- SiCl2I2 adsorbed on Si-terminated CoSi2(111): RPBE//rev-vdW-DF2 (remark: the same calculation in rev-vdW-DF2 missed its lab check) adsorption energy E_ads (negative = bound) 0.29 eV, formation energy relative to HCl(g), SiH4(g), HI(g) and H2(g) -2.21 eV
- amorphous In-Ga-Zn oxide (In:Ga:Zn = 1:3:6), O atom (bonded to 1 Ga and 3 Zn; 2.90 Å from the defect) at interstitial H (charge +1; as a hydroxyl; nearest metals Zn at 2.4 Å, Ga at 2.4 Å, Ga at 2.5 Å, Ga at 2.5 Å and Zn at 2.6 Å): r2SCAN (remark: such values missed their lab check; a learned potential made the glass; includes a lasting rearrangement of the glass) ¹⁷O C_Q 1.81 MHz, quadrupole asymmetry parameter η 0.46